DFT results

Within r²SCAN on r²SCAN+rVV10 geometries, an O atom (in AlCl3HHfO2; bonded to Al and Hf) of the adsorbed product of the step Al-O-H* + HfCl4 → Al-O-HfCl3* + HCl (earlier: AlMe3 monomer binds at O-H and loses Me as CH4, then H2O replaces the grafted group's Me with OH, releasing CH4 (twice)) on α-cristobalite SiO2(101) with 4.9 single silanols per nm² (coverage 0.61 per nm²) (remark: the product may have lower forms) is found to have a Bader charge of O (ground state) of -1.34 e, a Bader charge of O (with the core hole, counting its charge) of -0.77 e and an adsorbate's gain of Bader electrons with the core hole (which overstates the charge transfer) of 0.12. N on O's site next to Sn on Hf's site in monoclinic HfO2 (P21/c) (charge -1, on the O site with 4 Hf at 2.14 to 2.25 Å) was studied in r2SCAN, where its Bader charge of O (one atom 3.1 Å from the defect's centre) equals -1.29 e, its Bader charge of O (one atom 3.2 Å from the defect's centre) equals -1.29 e, its Bader charge of O (one atom 3.3 Å from the defect's centre) equals -1.30 e, its Bader charge of O (one atom 3.4 Å from the defect's centre) equals -1.29 e, its Bader charge of O (one atom 3.5 Å from the defect's centre) equals -1.35 e and its Bader charge of Hf (one atom 3.6 Å from the defect's centre) equals 2.64 e. A surface O atom (bonded to H and Al; accepting an H bond from O; 0.5 Å below the surface's top heavy atom) of amorphous Al2O3 with 7.2 OH per nm² was studied in r²SCAN on r²SCAN+rVV10 geometries (remark: one small patch, and a learned potential made the glass; the surface is metastable, as it has a lower form), where its Bader charge of O (ground state) equals -1.44 e and its Bader charge of O (with the core hole, counting its charge) equals -0.81 e. The oxygen–hydrogen complex (O_{i}–H_{i}) in ordered Hf0.5Zr0.5O2 (Pc, No. 7) (polar orthorhombic phase, alternating Hf/Zr (001) layers, charge state -3) was studied in r2SCAN, where its Bader charge of O (one atom 1.2 Å from the defect's centre) equals -1.25 e, its Bader charge of Zr (one atom 1.6 Å from the defect's centre) equals 2.56 e, its Bader charge of Zr (one atom 1.8 Å from the defect's centre) equals 2.62 e, its Bader charge of O (one atom 2.0 Å from the defect's centre) equals -1.29 e, its Bader charge of O (one atom 2.1 Å from the defect's centre) equals -1.31 e and its Bader charge of O (one atom 2.5 Å from the defect's centre) equals -1.31 e. Within r2SCAN, an O atom (bonded to 4 Hf at 2.12 to 2.40 Å; 2.2 Å from the defect's centre; 4.0 Å into the monoclinic HfO2(010) from the electrode's outer plane) at an O vacancy (1.9 Å into the monoclinic HfO2(010) from the electrode's outer plane) in a stack of monoclinic HfO2(010) sandwiched between Mo(110) electrodes with 5.6 additional O atoms/nm² (remark: one small model of the interface) is found to have a Bader charge of O (ground state) of -1.41 e and a gain of electrons on the atom with a core hole (in the bands within about 1 eV of the Fermi level) of 0.00. Within r2SCAN, the fluorine–carbon complex (F_{O}–C_{O}) in m-zirconium dioxide (net charge -1, at one O lattice position having 4 Zr atoms 2.15 to 2.27 Å away and another having 3 Zr atoms 2.05 to 2.16 Å away) is found to have a Bader charge of O (one atom 4.9 Å from the defect's centre) of -1.30 e. Within r2SCAN, Sn on Ga's site next to Zn on Ga's site in InGaZnO4 (P2/m) (Ga and Zn ordered in rows, charge 0) is found to have a Bader charge of O (one atom 3.3 Å from the defect's centre) of -1.29 e, a Bader charge of O (one atom 3.4 Å from the defect's centre) of -1.30 e and a Bader charge of Zn (mean over 2 atoms 4.3 Å from the defect's centre) of 1.33 e.